HSE06 hybrid DFT predicts that Sn$_4$TeSe$_3$ in No. 221 (remark: doubtful: it includes the strain energy of another functional's geometry) has an alloy formation enthalpy from the Fm$\bar{3}$m parent compounds SnTe and SnSe of 14.39 meV/atom.

GAM gives nitrogen on the oxygen site (next to 4 Lu) in pyrochlore Lu$_2$Ir$_2$O$_7$ (1 out of 28) an electronic DOS in a window of about ±0.4 eV centered on the Fermi energy of 0.502 states/eV per atom.

r2SCAN meta-GGA predicts that TeSe in No. 19 (remark: doubtful) has an electronic DOS in a window of about ±0.4 eV centered on the Fermi energy of 0.376 states/eV per atom.

HSE06 hybrid DFT gives Nb3CN2 in P-6m2 an electronic DOS in a window of about ±0.4 eV centered on the Fermi energy of 0.320 states/eV per atom.

DFT (PBEsol) predicts that a neutral lanthanum-on-scandium antisite defect (next to 12 Al, 3 La and 1 Sc) in LaSc$_3$Al$_8$ in No. 156 (36-atom supercell, referenced to the pure elements) has a defect formation enthalpy ΔH$_f$ of -0.01 eV.

DFT (PBEsol) gives the (100) surface plane of Cd$_4$HgSeTe$_4$ in No. 44 (9.1 Å thick film) an ionization potential of 5.29 eV.

r2SCAN+rVV10 predicts that the (11$\bar{2}$0) surface plane of SrCoAsO$_6$ in No. 149 (7.3 Å thick film) has an E$_{vac}$ − E$_{CBM}$ of 6.31 eV.

HSE06 hybrid DFT predicts that bismuth on the hafnium site in Hf$_2$Ge in No. 140 (1 out of 16) has an electronic DOS in a window of about ±0.4 eV centered on the Fermi energy of 0.295 states/eV per atom.

HSE06 hybrid DFT gives a neutral yttrium vacancy (7-fold site) in Y$_2$CuSe in No. 11 (32-atom supercell, referenced to the pure elements) (remark: doubtful: it includes the strain energy of another functional's geometry) a defect formation enthalpy ΔH$_f$ of 2.85 eV.

HSE06 hybrid DFT predicts that a neutral titanium vacancy in Ti$_2$TaMo$_2$ in No. 166 (35-atom supercell, referenced to the pure elements) (remark: doubtful: it includes the strain energy of another functional's geometry) has a defect formation enthalpy ΔH$_f$ of 3.49 eV.

DFT (PBEsol) predicts that Fe substituting for Ru (next to 8 Al, 1 Ni and 5 Ru) in TaRu3Ni3Al5 in P4mm (1 in 12) has an electronic DOS in a window of about ±0.4 eV centered on the Fermi energy of 0.565 states/eV per atom.

DFT (PBEsol) gives the (110) surface plane of YScCu$_2$ in No. 123 (4.7 Å thick film) a work function of 3.29 eV.

DFT (PBEsol) predicts that sulfur on the arsenic site (site 2 of 3) in In$_6$As$_5$Sb in No. 2 (1 out of 10) has an energy of substitution of -1.00 eV.

TM gives the (11$\bar{2}$0) surface plane of BaSrTe$_2$ in No. 160 (4.7 Å thick film) an E$_{vac}$ − E$_{CBM}$ of 2.30 eV.

HSE06 hybrid DFT predicts that NaHCl2 in C2/m has a cell parameter a of 7.444 Å, a b of 4.299 Å, a length of lattice vector c of 6.392 Å, a D$_{calc}$ of 1.672 g/cm3, an avg. NN distance r$_{NN}$ of 1.873 Å and a mean bond length at the Na site for 6-fold coordination of 2.847 Å.

WC predicts that lead on the lithium site (site 1 of 2) in Föppl-structure LiO (1 out of 36) has a cell spin magnetic moment of 1 μ_B and a largest local spin magnetic moment μ$_{spin}$ of 0.087 μ_B.

rev-vdW-DF2 gives a 2D sheet of NiO$_2$ in No. 186 (2-layer-thick film) an ionization potential of 8.46 eV.

PBEsol+SOC predicts that SrFe$_2$O$_6$ in No. 162 (remark: not the ground state) has a largest local spin magnetic moment μ$_{spin}$ of 2.236 μ_B and a maximum absolute local orbital moment of 0.004 μ_B.

HSE12 predicts that a slab cut parallel to the (10$\bar{1}$0) plane of BaRh$_2$In (~12 Å thick, indexed on the ordered crystal's axes, outermost Rh replaced by Co) has a magnetic moment per atom of 0.46 μB/atom.

HSE06+D3 predicts that a 2D sheet of MoSSe in No. 160 (number of layers: 1) has a conduction-band effective mass of 0.43 mₑ.

r2SCAN+rVV10 gives arsenic on the nitrogen site (site 6 of 6) in Sc$_2$In$_3$GaN$_6$ in No. 8 (1 out of 24) an energy of substitution of 4.17 eV.

MACE-MPA-0 (machine-learned potential) gives zinc on the magnesium site (next to 3 Mg, 1 Pd and 3 Rh) in Mg$_6$Rh$_2$Pd in No. 164 (1 out of 24) an energy of substitution of -0.11 eV.

r2SCAN-L predicts that a neutral Mg-on-Au antisite in BaMgAuZn in R3m (32-atom cell) has an electronic DOS in a window of about ±0.4 eV centered on the Fermi energy of 0.629 states/eV per atom.

MS-PBEl predicts that arsenic on the selenium site in Ca$_2$SeTe in No. 123 (10% As doping) (remark: doubtful: differences from other cells or methods may come from unequal k-meshes, smearings or other settings) has a largest local spin magnetic moment μ$_{spin}$ of 0.296 μ_B.